Task: estimate the PBE result for TaNbN2 (Pmmn) (10 GPa).
Answer: N(E) within ~0.2 eV of EF 0.411 states/eV per atom

Q: What does rev-vdW-DF2 give for CuGeSb2Te5 (P3m1) (-1.5% axial strain along [1-100] at fixed cross-section)?
A: The N(E) within ~0.2 eV of EF is 0.452 states/eV per atom, the strain energy per atom is 1.307 meV/atom and the uniaxial stress (tension positive) is -1.048 GPa.

Q: What does r²SCAN give for Pt6GeSi2 (P-62m)?
A: The N(E) within ~0.2 eV of EF is 0.193 states/eV per atom.

Task: estimate the LDA result for a nanosheet of HfVS4 (+1.6% in-plane uniaxial strain perpendicular to the shortest lattice vector).
Answer: N(E) within ~0.2 eV of EF 0.531 states/eV per atom, spin polarization near the Fermi level 62.27 % and maximum site-projected spin moment 0.821 μ_B